First-principles data

amorphous InGaZnO_x (In/Ga/Zn molar ratio 1/3/6), O atom (neighbours Ga at 1.88 Å (which has 4 O), Zn at 2.02 Å (4 O), Zn at 2.03 Å (5 O), Zn at 2.05 Å (4 O)), quenched, defect-free, sample ID 2, 1 eV broadening applied, energy calibrant: measured ZnO peak by LAK with a full core hole on r2SCAN geometries (remark: not checked against measurements; a learned potential made the glass) → O K-edge XAS peak cross-section (1st of 3 peaks) 1.05 Mb, O K-edge absorption cross section at the 2nd of 3 peaks 1.07 Mb, maximum cross-section of the 3rd of 3 peaks in the O K-edge absorption spectrum 0.55 Mb
amorphous In-Ga-O with In:Ga = 3:1, O atom (neighbours In at 2.07 Å (which has 5 O), In at 2.10 Å (5 O), In at 2.43 Å (6 O), In at 2.43 Å (6 O)), quenched, defect-free, sample ID 3, 1 eV broadening applied, energy calibrant: measured ZnO peak by r2SCAN with a full core hole (remark: not checked against measurements; a learned potential made the glass) → O K-edge XAS peak cross-section (1st of 4 peaks) 1.21 Mb, O K-edge absorption cross section at the 2nd of 4 peaks 0.74 Mb, maximum cross-section of the 3rd of 4 peaks in the O K-edge absorption spectrum 0.63 Mb, absolute height of the 4th of 4 oxygen K-edge XAS peaks 0.37 Mb
low-density amorphous InGaZnO4 (4.75 g/cm³), O atom (neighbours In at 2.07 Å (which has 5 O), Zn at 2.13 Å (5 O), In at 2.22 Å (5 O), In at 2.27 Å (5 O)), quenched, defect-free, sample ID 1, 1 eV broadening applied, energy calibrant: measured ZnO peak by r2SCAN with half a core hole (remark: not checked against measurements; a learned potential made the glass) → O K-edge XAS peak cross-section (1st of 4 peaks) 1.04 Mb, O K-edge absorption cross section at the 2nd of 4 peaks 1.04 Mb, maximum cross-section of the 3rd of 4 peaks in the O K-edge absorption spectrum 0.52 Mb, absolute height of the 4th of 4 oxygen K-edge XAS peaks 0.50 Mb
amorphous In2O3, O atom (neighbours In at 2.04 Å (which has 5 O), In at 2.07 Å (5 O), In at 2.16 Å (5 O); 2.89 Å from the defect) at an O vacancy (charge 0; the missing O was bonded to 4 In; nearest metals In at 1.6 Å, In at 2.1 Å, In at 2.1 Å and In at 2.7 Å), 1 eV broadening, energy scale calibrated to ZnO's measured peak by r2SCAN with a full core hole (remark: not checked against measurements; a learned potential made the glass; it may ionize in a larger cell) → O K-edge XAS peak cross-section (1st of 3 peaks) 1.02 Mb, O K-edge absorption cross section at the 2nd of 3 peaks 0.67 Mb, maximum cross-section of the 3rd of 3 peaks in the O K-edge absorption spectrum 0.40 Mb
amorphous In-Ga-Zn oxide (In:Ga:Zn = 4:1:1), O atom (neighbours Zn at 1.98 Å (which has 5 O), In at 2.13 Å (4 O), In at 2.16 Å (6 O), In at 2.22 Å (6 O); 2.96 Å from the defect) at an O vacancy (charge 0; the missing O was bonded to 2 In, 1 Ga and 1 Zn; nearest metals Ga at 1.3 Å, In at 2.0 Å, In at 2.4 Å, Zn at 2.5 Å and In at 3.5 Å), 1 eV broadening, energy scale calibrated to ZnO's measured peak by r2SCAN with half a core hole (remark: not checked against measurements; a learned potential made the glass) → O K-edge XAS peak cross-section (1st of 6 peaks) 0.70 Mb, O K-edge absorption cross section at the 2nd of 6 peaks 0.94 Mb, maximum cross-section of the 3rd of 6 peaks in the O K-edge absorption spectrum 0.92 Mb, absolute height of the 4th of 6 oxygen K-edge XAS peaks 0.82 Mb, absolute height of the 5th of 6 oxygen K-edge XAS peaks 0.73 Mb, absolute height of the 6th of 6 oxygen K-edge XAS peaks 0.62 Mb
amorphous In-Zn-O with In:Zn = 1:1, O atom (neighbours Zn at 1.98 Å (which has 4 O), Zn at 2.00 Å (4 O), In at 2.14 Å (6 O), Zn at 2.16 Å (4 O)), quenched, defect-free, sample ID 3, 1 eV broadening applied, energy calibrant: measured ZnO peak by r2SCAN with a full core hole (remark: not checked against measurements; a learned potential made the glass) → O K-edge XAS peak cross-section (1st of 3 peaks) 1.00 Mb, O K-edge absorption cross section at the 2nd of 3 peaks 0.87 Mb, maximum cross-section of the 3rd of 3 peaks in the O K-edge absorption spectrum 0.65 Mb
amorphous In-Ga-Zn oxide (In:Ga:Zn = 5:1:3), O atom (neighbours Ga at 1.81 Å (which has 4 O), Zn at 1.92 Å (4 O), In at 2.11 Å (5 O); 2.8 Å from the defect) at an O vacancy (charge 0; the missing O was bonded to 2 In, 1 Ga and 1 Zn; nearest metals Ga at 1.8 Å, In at 2.1 Å, In at 2.1 Å, Zn at 2.5 Å and Ga at 3.5 Å), 1 eV broadening, energy scale calibrated to ZnO's measured peak by r2SCAN with a full core hole (remark: not checked against measurements; a learned potential made the glass) → O K-edge XAS peak cross-section (1st of 3 peaks) 0.70 Mb, O K-edge absorption cross section at the 2nd of 3 peaks 1.08 Mb, maximum cross-section of the 3rd of 3 peaks in the O K-edge absorption spectrum 0.33 Mb
Ga2O3 in the amorphous state, O atom (of a hydroxyl; neighbours Ga at 2.00 Å (which has 6 O), Ga at 2.00 Å (5 O), Ga at 2.32 Å (5 O); H at 1.006 Å; 1.01 Å from the defect) at interstitial H (charge +1; as a hydroxyl; nearest metals Ga at 2.4 Å, Ga at 2.5 Å, Ga at 2.6 Å, Ga at 2.6 Å and Ga at 2.7 Å), 1 eV broadening, energies calibrated against the measured ZnO peak by r2SCAN with half a core hole (remark: not checked against measurements; a learned potential made the glass) → O K-edge XAS peak cross-section (1st of 2 peaks) 0.98 Mb, O K-edge absorption cross section at the 2nd of 2 peaks 1.31 Mb